formula & system & method & remark & result \\
\hline
H$_{3}$PO$_{4}$-assisted aqueous Si–N bond hydrolysis at Si(NH$_{2}$)$_{2}$-NH in the cyclic silicon nitride cluster model Si(NH$_{2}$)$_{2}$NH(SiH$_{2}$NH) & 3 further explicit waters, etchant at 1 mol/L, associative path & PBE0-D3(BJ)/SMD//B3LYP-D4 & this method missed its lab check & Gibbs energy of the third intermediate relative to the separated reactants (adduct, 25 °C) -73.4 kJ/mol; Gibbs energy of the fourth transition state relative to the separated reactants (Si-O forms and H transfer, 25 °C) -33.4 kJ/mol; Gibbs energy of the fourth intermediate relative to the separated reactants (adduct, 25 °C) -109.1 kJ/mol; Gibbs energy of the fifth transition state relative to the separated reactants (Si-O breaks, 25 °C) -25.0 kJ/mol; Gibbs energy of the fifth intermediate relative to the separated reactants (adduct, 25 °C) -84.1 kJ/mol; Gibbs energy of the sixth transition state relative to the separated reactants (Si-N breaks, 25 °C) -73.3 kJ/mol \\
H$_{3}$PO$_{4}$-aided aqueous reaction of water with the SiCN model cluster Si(NH$_{2}$)$_{3}$-N(CH$_{3}$)$_{2}$ that breaks the Si–N bond & 3 further explicit waters, etchant at 1 mol/L, associative path & PBE0-D3(BJ)/SMD//B3LYP-D4 & this method missed its lab check & Gibbs energy of the third intermediate relative to the separated reactants (adduct, 25 °C) -97.3 kJ/mol; Gibbs energy of the fourth transition state relative to the separated reactants (Si-O breaks, 25 °C) -40.0 kJ/mol; Gibbs energy of the fourth intermediate relative to the separated reactants (adduct, 25 °C) -89.5 kJ/mol; Gibbs energy of the fifth transition state relative to the separated reactants (H transfer, 25 °C) -84.5 kJ/mol; Gibbs energy of the fifth intermediate relative to the separated reactants (adduct, 25 °C) -89.5 kJ/mol; Gibbs energy of the sixth transition state relative to the separated reactants (Si-N breaks, 25 °C) -58.9 kJ/mol \\
Si-O bond breaking by NH$_{3}$(aq) in SiO$_{2}$ modeled as a Si(OH)F$_{2}$-OSiH$_{3}$ cluster & 3 further explicit waters, etchant at 1 mol/L, associative path & DLPNO-CCSD(T)/CBS//B3LYP-D4 plus ωB97M-V/SMD solvation & this method missed its lab check & Gibbs energy of the third intermediate relative to the separated reactants (adduct, 25 °C) 58.7 kJ/mol; Gibbs energy of the fourth transition state relative to the separated reactants (Si-O breaks, 25 °C) 57.2 kJ/mol; Gibbs energy of the product complex relative to the separated reactants (25 °C) 25.9 kJ/mol \\
aqueous cleavage of the Si-O bond of SiF3-OSi(OH)3 (a cluster model of SiO2) by water (helped by NH4⁺) & 3 further explicit waters, etchant at 1 mol/L, associative path & LC-ωPBE-D3(BJ)/SMD//B3LYP-D4 & this method missed its lab check & Gibbs energy of the third intermediate relative to the separated reactants (adduct, 25 °C) 28.8 kJ/mol; Gibbs energy of the fourth transition state relative to the separated reactants (Si-O breaks, 25 °C) 43.2 kJ/mol; Gibbs energy of the product complex relative to the separated reactants (25 °C) 32.4 kJ/mol \\